{"formula": "YInN2", "sg": "P3m1", "xc": "DFT (LDA)", "effective mass of electrons [m0]": 0.12}
{"formula": "Hf2SnSiO8", "sg": "I-4m2", "case": "-3% biaxial strain in the (001) plane", "xc": "DFT-PBE", "effective mass of electrons [m0]": 0.55}
{"formula": "tetragonal Hf2Zr3O10", "sg": "I4/mmm", "case": "(001) in-plane biaxial strain of +1%", "xc": "DFT-PBE", "effective mass of electrons [m0]": 0.90}
{"formula": "monoclinic Pb5Se2Te3", "sg": "C2/m", "case": "(001) in-plane biaxial strain of +1%", "xc": "DFT (LDA)", "remark": "doubtful: the gap is so narrow that the bands may be inverted", "effective mass of electrons [m0]": 0.11}